Calculated properties

## reaction Mo(CH2CHCH2)Cp(CO)2* + H* → MoCp(CO)2* + CH3CHCH2* on Mo(111)
rev-vdW-DF2 results
remark: this method puts whole depositions too far uphill
reaction energy (each species adsorbed separately): -1.33 eV

## CNC(CH3)NC(ads) → CH3CNC(ads) + CN(ads) on Ru(0001)
rev-vdW-DF2 results
remark: not checked against measurements
reaction energy (each species adsorbed separately): 0.45 eV

## non-crystalline SiO2 with 4.1 surface OH groups per square nanometer, reaction O-[C3H9Si]* + Mo(NMe2)4 → O-Mo(NMe2)3* + [C3H9Si]NMe2 (Mo(NMe2)4 = tetrakis(dimethylamido)molybdenum) at a full inhibitor layer of (dimethylamino)trimethylsilane (bound by SiMe3(NMe2) + H* → SiC3H9* + C2H7N; 2.8 per nm²), less one molecule per cell,, 1.45 nm² cell
optB88-vdW//r2SCAN+rVV10 results
remark: not checked against measurements; one patch of a glass that a learned potential made; the separated products may be too high; the slab has a lower form
reaction energy (from the separated reactants to the separated products): 0.31 eV